{"compound": "MoOBr3(ads) on Mo5Si3(110) with Si termination", "method": "RPBE//rev-vdW-DF2", "remark": "the same calculation in rev-vdW-DF2 missed its lab check on binding energies", "Gibbs free energy change on adsorption (harmonic) at 200 °C and 10 Pa [eV]": -0.18, "Gibbs free energy change on adsorption (harmonic) at 300 °C and 10 Pa [eV]": 0.14, "Gibbs free energy change on adsorption (harmonic) at 400 °C and 10 Pa [eV]": 0.46}
{"compound": "tmeda adsorbed on Al-terminated Ni2Al3(10-11)", "system": "tmeda: tetramethylethylenediamine", "method": "optB88-vdW//rev-vdW-DF2", "remark": "the same calculation in rev-vdW-DF2 missed its lab check on binding energies", "Gibbs free energy change on adsorption (harmonic) at 200 °C and 10 Pa [eV]": -0.17, "Gibbs free energy change on adsorption (harmonic) at 300 °C and 10 Pa [eV]": 0.13, "Gibbs free energy change on adsorption (harmonic) at 400 °C and 10 Pa [eV]": 0.43}
{"compound": "Cu(hfac)(vtms) adsorbed on Al/Cu-terminated θ-CuAl2(101)", "system": "hfac: hexafluoroacetylacetonate, vtms: vinyltrimethylsilane, SiC5H12", "method": "optB88-vdW//rev-vdW-DF2", "remark": "the same calculation in rev-vdW-DF2 missed its lab check on binding energies; some starts fell apart, so it may be short-lived", "Gibbs free energy change on adsorption (harmonic) at 200 °C and 10 Pa [eV]": -1.06, "Gibbs free energy change on adsorption (harmonic) at 300 °C and 10 Pa [eV]": -0.76, "Gibbs free energy change on adsorption (harmonic) at 400 °C and 10 Pa [eV]": -0.47}
{"compound": "Al(CH3)2F adsorbed on Al/Ru-terminated RuAl(110)", "method": "r²SCAN+rVV10//rev-vdW-DF2", "remark": "the same calculation in rev-vdW-DF2 missed its lab check on binding energies; some starts fell apart, so it may be short-lived; the slab's lower magnetic state isn't used", "Gibbs free energy change on adsorption (harmonic) at 200 °C and 10 Pa [eV]": -0.71, "Gibbs free energy change on adsorption (harmonic) at 300 °C and 10 Pa [eV]": -0.43, "Gibbs free energy change on adsorption (harmonic) at 400 °C and 10 Pa [eV]": -0.15}
{"compound": "Si(CH3)3(OH)/W(110) adsorption system", "method": "rev-vdW-DF2", "remark": "this method missed its lab check on binding energies", "Gibbs free energy change on adsorption (harmonic) at 200 °C and 10 Pa [eV]": 0.22, "Gibbs free energy change on adsorption (harmonic) at 300 °C and 10 Pa [eV]": 0.47, "Gibbs free energy change on adsorption (harmonic) at 400 °C and 10 Pa [eV]": 0.72}
{"compound": "(CH3)3CNH2 adsorbed on HfN(100) exposing both Hf and N atoms", "method": "rev-vdW-DF2", "remark": "this method missed its lab check on binding energies", "Gibbs free energy change on adsorption (harmonic) at 200 °C and 10 Pa [eV]": 0.02, "Gibbs free energy change on adsorption (harmonic) at 300 °C and 10 Pa [eV]": 0.28, "Gibbs free energy change on adsorption (harmonic) at 400 °C and 10 Pa [eV]": 0.53}
{"compound": "AlH2(EtCp) adsorbed on Al-terminated NiAl(100)", "method": "r²SCAN+rVV10//rev-vdW-DF2", "remark": "the same calculation in rev-vdW-DF2 missed its lab check on binding energies; an adsorbate's ring lies on the surface, and has nearly left its metal", "Gibbs free energy change on adsorption (harmonic) at 200 °C and 10 Pa [eV]": -2.23, "Gibbs free energy change on adsorption (harmonic) at 300 °C and 10 Pa [eV]": -1.89, "Gibbs free energy change on adsorption (harmonic) at 400 °C and 10 Pa [eV]": -1.56}
{"compound": "H2O adsorbed on Al/Cu-terminated η2-CuAl(001) (axes b < c < a)", "method": "rev-vdW-DF2", "remark": "this method missed its lab check on binding energies", "Gibbs free energy change on adsorption (harmonic) at 200 °C and 10 Pa [eV]": 0.36, "Gibbs free energy change on adsorption (harmonic) at 300 °C and 10 Pa [eV]": 0.58, "Gibbs free energy change on adsorption (harmonic) at 400 °C and 10 Pa [eV]": 0.80}
{"compound": "CH3Br adsorbate on the Si termination of HfSi(210) (axis convention b < c < a)", "method": "optB88-vdW//rev-vdW-DF2", "remark": "the same calculation in rev-vdW-DF2 missed its lab check on binding energies", "Gibbs free energy change on adsorption (harmonic) at 200 °C and 10 Pa [eV]": 0.21, "Gibbs free energy change on adsorption (harmonic) at 300 °C and 10 Pa [eV]": 0.43, "Gibbs free energy change on adsorption (harmonic) at 400 °C and 10 Pa [eV]": 0.65}
{"compound": "Al(C2H5)2Cl adsorbed on Al-terminated Al3Ti(110)", "method": "optB88-vdW//rev-vdW-DF2", "remark": "the same calculation in rev-vdW-DF2 missed its lab check on binding energies; some starts fell apart, so it may be short-lived", "Gibbs free energy change on adsorption (harmonic) at 200 °C and 10 Pa [eV]": 0.03, "Gibbs free energy change on adsorption (harmonic) at 300 °C and 10 Pa [eV]": 0.30}
{"compound": "cyclic C(CH3)CH2CH2CH2CH adsorbed on the Ir(100) surface", "method": "r²SCAN+rVV10//rev-vdW-DF2", "remark": "the same calculation in rev-vdW-DF2 missed its lab check on binding energies", "Gibbs free energy change on adsorption (harmonic) at 200 °C and 10 Pa [eV]": -0.80, "Gibbs free energy change on adsorption (harmonic) at 300 °C and 10 Pa [eV]": -0.51, "Gibbs free energy change on adsorption (harmonic) at 400 °C and 10 Pa [eV]": -0.22}
{"compound": "CF3CHO/Rh(100) adsorption system", "method": "rev-vdW-DF2", "remark": "this method missed its lab check on binding energies", "Gibbs free energy change on adsorption (harmonic) at 200 °C and 10 Pa [eV]": -0.15, "Gibbs free energy change on adsorption (harmonic) at 300 °C and 10 Pa [eV]": 0.14, "Gibbs free energy change on adsorption (harmonic) at 400 °C and 10 Pa [eV]": 0.42}
{"compound": "Hacac adsorbed on Co/Si-terminated CoSi2(110)", "system": "Hacac: acetylacetone (enol)", "method": "rev-vdW-DF2", "remark": "this method missed its lab check on binding energies", "Gibbs free energy change on adsorption (harmonic) at 200 °C and 10 Pa [eV]": -0.03, "Gibbs free energy change on adsorption (harmonic) at 300 °C and 10 Pa [eV]": 0.31, "Gibbs free energy change on adsorption (harmonic) at 400 °C and 10 Pa [eV]": 0.63}
{"compound": "HCHO on N-terminated ε-TaN(10-11)", "method": "r²SCAN+rVV10//rev-vdW-DF2", "remark": "the same calculation in rev-vdW-DF2 missed its lab check on binding energies", "Gibbs free energy change on adsorption (harmonic) at 200 °C and 10 Pa [eV]": -2.22, "Gibbs free energy change on adsorption (harmonic) at 300 °C and 10 Pa [eV]": -1.96, "Gibbs free energy change on adsorption (harmonic) at 400 °C and 10 Pa [eV]": -1.70}
{"compound": "CH3C(CH3)O adsorbed on Pt(111)", "method": "rev-vdW-DF2", "remark": "this method missed its lab check on binding energies", "Gibbs free energy change on adsorption (harmonic) at 200 °C and 10 Pa [eV]": 0.58, "Gibbs free energy change on adsorption (harmonic) at 300 °C and 10 Pa [eV]": 0.83, "Gibbs free energy change on adsorption (harmonic) at 400 °C and 10 Pa [eV]": 1.08}
{"compound": "Al(Me-amd)Cl2 adsorption on the Al/Rh-terminated (110) surface of RhAl", "system": "Me-amd: N,N'-dimethylacetamidinate", "method": "r²SCAN+rVV10//rev-vdW-DF2", "remark": "the same calculation in rev-vdW-DF2 missed its lab check on binding energies", "Gibbs free energy change on adsorption (harmonic) at 300 °C and 10 Pa [eV]": -0.12, "Gibbs free energy change on adsorption (harmonic) at 400 °C and 10 Pa [eV]": 0.21}
{"compound": "SiCl3CH3 on the Mo/Si-terminated (110) surface of tetragonal MoSi2", "method": "rev-vdW-DF2", "remark": "this method missed its lab check on binding energies", "Gibbs free energy change on adsorption (harmonic) at 200 °C and 10 Pa [eV]": -0.43, "Gibbs free energy change on adsorption (harmonic) at 300 °C and 10 Pa [eV]": -0.17, "Gibbs free energy change on adsorption (harmonic) at 400 °C and 10 Pa [eV]": 0.08}
{"compound": "Al(CH3)Cl2/Co(0001) adsorption system", "method": "rev-vdW-DF2", "remark": "this method missed its lab check on binding energies; a bond is so stretched that an adsorbate may be little more than its pieces; some starts fell apart, so it may be short-lived", "Gibbs free energy change on adsorption (harmonic) at 200 °C and 10 Pa [eV]": -0.58, "Gibbs free energy change on adsorption (harmonic) at 300 °C and 10 Pa [eV]": -0.33, "Gibbs free energy change on adsorption (harmonic) at 400 °C and 10 Pa [eV]": -0.08}
{"compound": "Al(C2H5)2Br/D0_23-ZrAl3(110) (Al-terminated)", "method": "r²SCAN+rVV10//rev-vdW-DF2", "remark": "the same calculation in rev-vdW-DF2 missed its lab check on binding energies; some starts fell apart, so it may be short-lived", "Gibbs free energy change on adsorption (harmonic) at 200 °C and 10 Pa [eV]": -0.45, "Gibbs free energy change on adsorption (harmonic) at 300 °C and 10 Pa [eV]": -0.17, "Gibbs free energy change on adsorption (harmonic) at 400 °C and 10 Pa [eV]": 0.10}
{"compound": "cyclo[CH2CH2CH2CHCH] adsorbed on Mo/N-terminated β-Mo2N(001)", "method": "optB88-vdW//rev-vdW-DF2", "remark": "the same calculation in rev-vdW-DF2 missed its lab check on binding energies", "Gibbs free energy change on adsorption (harmonic) at 200 °C and 10 Pa [eV]": -0.31, "Gibbs free energy change on adsorption (harmonic) at 300 °C and 10 Pa [eV]": -0.02, "Gibbs free energy change on adsorption (harmonic) at 400 °C and 10 Pa [eV]": 0.27}
{"compound": "Mo(CH2CHCH2)Cp(CO)2 adsorbed on Mo(111)", "method": "optB88-vdW//rev-vdW-DF2", "remark": "the same calculation in rev-vdW-DF2 missed its lab check on binding energies; some starts fell apart, so it may be short-lived", "Gibbs free energy change on adsorption (harmonic) at 200 °C and 10 Pa [eV]": -3.13, "Gibbs free energy change on adsorption (harmonic) at 300 °C and 10 Pa [eV]": -2.79, "Gibbs free energy change on adsorption (harmonic) at 400 °C and 10 Pa [eV]": -2.45}
{"compound": "CH3OH/ZrSi2(021) (c < a < b setting, Si-terminated)", "method": "optB88-vdW//rev-vdW-DF2", "remark": "the same calculation in rev-vdW-DF2 missed its lab check on binding energies", "Gibbs free energy change on adsorption (harmonic) at 200 °C and 10 Pa [eV]": 0.41, "Gibbs free energy change on adsorption (harmonic) at 300 °C and 10 Pa [eV]": 0.65, "Gibbs free energy change on adsorption (harmonic) at 400 °C and 10 Pa [eV]": 0.88}